Simulation summary

the Σ29 (520)[001] symmetric tilt grain boundary in CsCl-type RuAl; PBEsol + Landauer transport (remark: the same calculation in r2SCAN missed its lab check on pure metals' clean boundaries; a lower structure may exist; its magnetic state is unsure); specific resistance: 2.14 fΩ m²; mean electron reflection probability: 73.9 %; Landauer conductance per area: 0.3458 ×10¹⁵ S/m²
non-crystalline In2O3, O atom (bonded to 4 In; 3.34 Å from the defect) at interstitial H (charge -1; as H on metal; nearest metals In at 1.9 Å, In at 2.0 Å, In at 2.8 Å, In at 2.8 Å and In at 3.3 Å); LAK on r²SCAN geometries (remark: such values missed their lab check; a learned potential made the glass; usually not the lowest form at this charge); quadrupole coupling C_Q of ¹⁷O: 2.04 MHz
amorphous indium gallium zinc oxide with an atomic ratio of In:Ga:Zn = 4:1:1, Ga atom (bonded to 4 O; 2.37 Å from the defect) at an O vacancy holding two H (charge +2; as one H on metal and a hydroxyl; the missing O was bonded to 2 In, 1 Ga and 1 Zn; nearest metals In at 1.6 Å, Ga at 2.4 Å, In at 2.5 Å, Zn at 2.8 Å and In at 3.7 Å); r2SCAN (remark: not checked against measurements; a learned potential made the glass; without the cell's charged background, about 0.2 eV higher per unit of positive charge; with the core hole its sign may differ); initial-state Ga 1s binding-energy shift (relative to its element's mean in the defect-free film): 0.17 eV; initial-state Ga 1s binding-energy shift (relative to the same atom without the defect): 0.36 eV
a-Si3N4 with coverages of 4.3 nm⁻² for F and 4.3 nm⁻² for NH, etch step (*N)3SiF + CHF3(g) → (*N)2SiF2 + *N(CHF2) (CHF3 breaking the Si-N back bond), at the Si that starts bonded to F at 1.58, N at 1.73, N at 1.77 and N at 1.80 Å, whose 1.73 Å bond breaks, 1.16 nm² cell; r²SCAN+rVV10 (remark: one patch of a glass that a learned potential made; one site of one small amorphous model; the surface is metastable, as it has a lower form); Si-F distance at the transition state (a bond that the reaction forms): 1.67 Å; N-C distance at the transition state (a bond that the reaction forms): 2.67 Å; F-C distance at the transition state (a bond that the reaction breaks): 2.22 Å; Si-N distance at the transition state (a bond that the reaction breaks): 1.97 Å; lower bound on the transition state's imaginary frequency: 251 cm-1
the transition state of the gas-phase reaction Ru(chd)(CO)2 + Si(OH)3(Si(OH)3) → Ru(Si(OH)3)2(chd)(CO)2, singlet path; second reactant: a molecular model of an oxygen vacancy, which is an Si-Si bond; surface modeled: silica; chd: 1,3-cyclohexadiene; ωB97X-D3(BJ); magnitude of the imaginary frequency: 72 cm-1; total Hirshfeld charge on the first reactant's atoms: 0.03 e
NH2 adsorbed on amorphous Al2O3 with 7.2 OH per nm², coverage 0.90 per nm², intact; r²SCAN+rVV10 (remark: one small patch, and a learned potential made the glass; the surface is metastable, as it has a lower form); net Bader charge on the adsorbate: -0.04 e; vacuum level shift on adsorption: -0.58 eV; magnitude of the adsorbate's Hirshfeld spin moment: 0.88 μB
amorphous Si2N2O functionalized with NH2 at 1.7/nm², OH at 3.4/nm² and NH at 3.4/nm², reaction N-H* + HfCl4 → N-HfCl3* + HCl, 1.18 nm² cell; r²SCAN+rVV10 (remark: its edge-sharing tetrahedra may be unusually reactive; one patch of a glass that a learned potential made; the slab has a lower form); length of the new Hf-N bond in the product: 2.01 Å
RhAl (Pm-3m), Al vacancy; r2SCAN; relaxation volume (108-site supercell): -6.2 Å³
Hf0.5Zr0.5O2:Mg (Pca2₁, 3.12% cation-site substitution, 1.56% of O sites vacant for charge balance), clamped to the polar phase's (111) plane at -3% biaxial strain, in its own lowest orientation, one quasi-random Zr16Hf15MgO63 cell; r²SCAN+rVV10; effective coordination number of O: 3.4; mean bond length of O: 2.113 Å
hexagonal Ru (elemental ruthenium) (P6_3/mmc), open [1-100] step on the (0001) surface, unreconstructed, one layer high; PBEsol (remark: the same calculation in r2SCAN+rVV10 missed its lab check; not converged with the slab's thickness or the k-mesh); ratio of step energies (this one's per length to that of the close-packed steps (A and B in turn)): 1.14
CH3CH2CH* on Al-terminated θ-CuAl2(001); r²SCAN+rVV10//rev-vdW-DF2 (remark: the same calculation in rev-vdW-DF2 missed its lab check); formation energy (against CH4(g) and H2(g)): 1.66 eV
diamond cubic elemental silicon (Fd-3m), magnesium on a lattice site, charge 0, spin 1, about C3v symmetry, nucleus: Si with 4 Si at 2.35 to 2.36 Å, 5.81 Å from the atom with the most spin, mean of 6 alike; PBEsol on HSE06 geometries (remark: the isotropic part lacks core polarization); isotropic ²⁹Si hyperfine coupling a: -2.95 MHz; axial ²⁹Si hyperfine coupling b (A∥ = a + 2b): -1.15 MHz
Al(CH3)F2* → Al(CH3)F* + F* on Rh(211); RPBE//rev-vdW-DF2 (remark: this method puts whole depositions too far uphill); reaction energy (each species adsorbed separately): 0.86 eV
hexagonal Pd5 Sr1 (P6/mmm), (10-10) top surface, current in that plane and perpendicular to [0001], single crystal with fully diffuse surfaces; r²SCAN + a Boltzmann size-effect model (remark: not checked against measurements; its bulk resistivity comes from a calculation that missed its lab check); thin-film resistivity at 295 K (5 nm thick): 37.0 μΩ cm; thin-film resistivity at 295 K (10 nm thick): 29.8 μΩ cm; thin-film resistivity at 295 K (20 nm thick): 25.8 μΩ cm
hydroxylated monoclinic HfO2(-111), with 2.3 terminal OH and 2.3 bridging OH per nm², O atom (in HMoO3; bonded to H and Mo) of the adsorbed product of the step O-MoO2Cl* + H2O → O-MoO2(OH)* + HCl (earlier: MoO2Cl2 binds at O-H and loses Cl as HCl), coverage 0.76 per nm²; r²SCAN on r²SCAN+rVV10 geometries (remark: the product may have lower forms); Bader charge of O (ground state): -1.15 e; Bader charge of O (with the core hole, counting its charge): -0.72 e; adsorbate's gain of Bader electrons with the core hole (which overstates the charge transfer): 0.34
aqueous [NbOF(OH)2(H2O)2], distorted octahedral, singlet; B3LYP-D4/C-PCM with no outer waters; bond length from Nb to F: 1.968 Å; bond length from Nb to oxo: 1.732 Å; shortest bond length from Nb to hydroxide: 1.938 Å; longest bond length from Nb to hydroxide: 1.956 Å; shortest bond length from Nb to water: 2.290 Å; longest bond length from Nb to water: 2.432 Å
wurtzite-type ZnO(0001) after fluorination to 5.6 bridge-bonded F nm⁻² and subsequent adsorption of 0.9 HF nm⁻², reaction HF(g) → HF(surface, split or whole), 1.08 nm² cell; HSE06//r²SCAN+rVV10 (remark: not checked against measurements; a rebuilt layer, which a real surface needn't reach; the polar slab has an unscreened field); mean reaction energy (from zero up to this coverage): -1.54 eV
a free-standing (011) film of 8 cation layers cut from polar orthorhombic (Pca21) ZrO2, polar axis c, with 1 × (O²⁻ added on the positive face and O²⁻ taken off on the negative face) per 38 Å² cell; r²SCAN+rVV10 (remark: not checked against measurements; it may have no barrier to the lower form; only metastable); spacing between cation layers 7 and 8 (counted from the polarization's positive face): 1.709 Å
monoclinic InGaZnO4 (indium gallium zinc oxide) (P2/m), nitrogen atom occupying an oxygen lattice site, with its cations ordered, on the O site with 2 Ga + 2 Zn neighbours at a mean 1.99 Å, net spin 2 μB at charge +3 and 1 μB at charge +2; HISS (remark: one charge is never the lowest (negative U); the spin is unsure; an unsure charge correction); mass-weighted displacement ΔQ between the charge states (+3/+2): 5.05 amu^½ Å; largest displacement of an atom between the charge states (+3/+2): 0.37 Å
Ge-O bond breaking by HCl(aq) in GeO2 modeled as a Ge(OGeH3)(OH)2-OGeH3 cluster, 3 further explicit waters, etchant at 1 mol/L, its parts already together, associative path; LC-ωPBE-D3(BJ)/SMD//B3LYP-D4 (remark: this method missed its lab check); Gibbs energy of the reactant complex relative to the separated reactants (25 °C): 9.0 kJ/mol; Gibbs energy of the first transition state relative to the separated reactants (Ge-Cl forms and H transfer, 25 °C): 20.6 kJ/mol; Gibbs energy of the intermediate relative to the separated reactants (adduct, 25 °C): 16.1 kJ/mol; Gibbs energy of the second transition state relative to the separated reactants (Ge-O breaks, 25 °C): 24.8 kJ/mol; Gibbs energy of the product complex relative to the separated reactants (25 °C): 11.9 kJ/mol
gaseous CoMe(CO)2⁺, doublet, cation of: dicarbonyl(methyl)cobalt; ωB97X-D3(BJ) (remark: a ground state's spin is unsure); shortest Co-C distance (center to ligand): 1.822 Å; longest Co-C distance (center to ligand): 1.976 Å; smallest C-Co-C angle: 87 degrees; largest C-Co-C angle: 169 degrees
outward diffusion of N at the Ir(111) surface, 1.7 N atoms/nm², from its most stable site up to 2.15 Å deep to that on the surface; BEEF-vdW + harmonic transition-state theory on rescaled rev-vdW-DF2 geometries and vibrations; log10 of the rate constant in s⁻¹ (200 °C): 12.1; log10 of the rate constant in s⁻¹ (300 °C): 12.3; log10 of the rate constant in s⁻¹ (400 °C): 12.4
gas-phase dissociation GeMe2(tBu) → GeMe(tBu) + CH3; r²SCAN-D4//ωB97X-D3(BJ) (remark: not checked against measurements); bond dissociation energy at 0 K: 2.13 eV
amorphous indium gallium zinc oxide with an atomic ratio of In:Ga:Zn = 10:1:1, O atom (bonded to 2 In and 1 Ga; 3.40 Å from the defect) at an O vacancy (charge +2; the missing O was bonded to 3 In; nearest metals In at 2.3 Å, In at 2.5 Å, In at 3.0 Å, In at 3.2 Å and In at 3.5 Å); r2SCAN (remark: not checked against measurements; a learned potential made the glass; without the cell's charged background, about 0.2 eV higher per unit of positive charge; with the core hole its sign may differ); initial-state O 1s binding-energy shift (relative to its element's mean in the defect-free film): 1.02 eV; initial-state O 1s binding-energy shift (relative to the same atom without the defect): 0.17 eV
the gas-phase dissociative electron attachment e⁻ + Si(CH2Ph)Cl3 → SiCl3⁻ + CH2Ph; ωB97M-V//ωB97X-D3(BJ) (remark: not checked against measurements); thermochemical threshold energy at 0 K: 0.52 eV
HBr(a) → Br(a) + H(a) on the Si-terminated (111) face of the C54 polymorph of TiSi2; harmonic transition-state theory on rev-vdW-DF2 (remark: this method missed its lab check on barriers; the saddle is mainly another motion than the bond's breaking); log10 of the forward rate constant in s⁻¹ (200 °C): 12.2; log10 of the forward rate constant in s⁻¹ (300 °C): 12.2; log10 of the forward rate constant in s⁻¹ (400 °C): 12.1; log10 of the backward rate constant in s⁻¹ (300 °C, per site at unit coverages): 2.8; log10 of the reaction probability per collision from the gas (300 °C): -0.4
an extra Al atom in amorphous MgSiO3, Fermi level at mid-gap; r²SCAN+rVV10 on r²SCAN geometries (remark: not checked against measurements; a learned potential made the glass); most stable charge state: 3 e
Zn + Ta system (two neutral atoms in free space), lowest electronic state found, spin-unrestricted; scalar-relativistic r²SCAN; net number of unpaired spins (1.4 Å apart): 5; net number of unpaired spins (1.5 Å apart): 5; net number of unpaired spins (1.6 Å apart): 5; net number of unpaired spins (1.8 Å apart): 5; net number of unpaired spins (2 Å apart): 5; net number of unpaired spins (2.2 Å apart): 5
reaction Ni(acac)2* → Ni(CH3C(O)CC(CH3)O)(acac)* + H* on Al/Ni-terminated NiAl(110) precovered with 1.8 acac per nm², 1.64 nm² cell, acac: acetylacetonate; RPBE//rev-vdW-DF2 (remark: the reactant is unbound in this method, so this means little); activation barrier from the adsorbed reactant: 1.94 eV
C-substituted perovskite SrTiO3 (1 C on Ti sites per 4 formula units), stress-free, space group P1, pseudocubic axes a ≤ b ≤ c; PBEsol (remark: the same calculation in r2SCAN+rVV10 missed its lab check; the cell is polar, so this may be a frozen ferroelectric's response; omits the quantum motion that keeps real SrTiO3 non-polar); soft-mode frequency along a: 146 cm-1; soft-mode frequency along b: 70 cm-1; soft-mode frequency along c: 58 cm-1; soft-mode share of the ionic permittivity along a: 0.11; soft-mode share of the ionic permittivity along b: 0.31; soft-mode share of the ionic permittivity along c: 0.35
bare GaAs(110) surface, etch step Cl2(g) → Cl (on 1 As) + Cl (on 1 Ga) (Cl2 breaking its Cl-Cl bond), 1.35 nm² cell; HSE06-D3(BJ)//r²SCAN+rVV10 (remark: not checked against measurements); reaction energy (from the separated reactants to the product): -2.91 eV
*MoCl5 → *MoCl4 + *Cl on NH*-precovered Mo(110), 10.7 NH* nm⁻², 1.12 nm² cell; optB88-vdW//rev-vdW-DF2 (remark: the same calculation in rev-vdW-DF2 missed its lab check on clean surfaces' barriers; the barrier may be too high, as the path starts above the reactants' lowest state; the layer rearranges into a higher form than its reference, and a lower one may exist); energy of the transition state relative to the gas-phase reactant: -1.69 eV